Calculated properties

compound; space group; system; method; remark; result
Zr4FeNi; #97; Cu on the Ni site (Cu_Ni), 1 in every 4 substituted; PBEsol; -; substitution energy E_sub 0.7 eV
Na3FeSiCO7; #11; -; HISS; not the ground state; magnetization M 0.4 Bohr magnetons per atom
Cd3Zn2Te5; I-4m2; (100) surface, 4.5 Å film; PET-MAD-S 1.6 (machine-learned potential); -; E_surf 0.3 J/m2
CaZnGe2N4; I-4; -; PBEsol; -; volume per atom 12 Å³/atom
Ca2TiO4; Fddd; neutral Xe interstitial, 28-atom cell; r2SCAN; -; maximum host-atom displacement Δr_max 2.744 angstrom
Co3Si; #194; vanadium on the Co site, 1 in every 18 substituted; r2SCAN; doubtful: a missing or small moment may come from starting with too little spin, or none; "lattice constant a 4.923 angstrom; cell length c 3.928 angstrom"
Rb2TiF5; Immm; (100) surface, 10.0 Å film; r2SCAN+D3(BJ); -; largest single-site spin moment (m_max) 0.772 μ_B
Mg4Zn3; #176; (0001) slab, 9.2 Å thick film; r2SCAN; -; E_surf 0.7 J/m2
MnPt3; P63/mmc; Cr substituting for Mn, 16.7% Cr; PBEsol; -; "near-Fermi-level density of states (DOS, window half-width ≈ 0.4 eV) 1.090 states/eV per atom; spin polarisation in the vicinity of the Fermi level 36.42 %; total spin moment ms of the cell 22.46 μ_B; largest single-site spin moment (m_max) 3.704 μ_B"
PdAu2; #166; (10-11) slab, 13.5 Å thick film; AM05; -; work function Φ 5.0 eV
Cd6TeSe5; #1; -; bond-order (force field); -; "arithmetic mean of the Voigt and Reuss shear moduli 20.41 GPa; modulus of elasticity (Hill average) 54.96 GPa; maximum zone-centre phonon frequency ω_max of the modelled cell 243.8 cm-1; formation energy referenced to the P3121 phases of CdTe and CdSe 15.00 meV per atom; Poisson's ratio (Hill) 0.346; polycrystalline longitudinal elastic wave velocity vl 3.671 km s⁻¹"
TiMn2Sb; #225; (110) slab, 4.2 Å thick film; vdW-DF2; doubtful: it includes the strain energy of another functional's geometry; E_surf 0.7 J/m2